According to r2SCAN, MnNiAs (space group P63/mmc) has a magnetic moment per atom of 1.36 μB/atom.
According to r2SCAN, RhAcGe3 (space group I4mm, no. 107) has a magnetic moment per atom of 0.00 μB/atom.
According to HSEsol, Cd2SiTe4 (space group I-4, no. 82) has a magnetic moment per atom of 0.00 μB/atom.
At the r2SCAN level, K3Sb7 (space group P63mc, no. 186) shows a magnetic moment per atom of 0.00 μB/atom.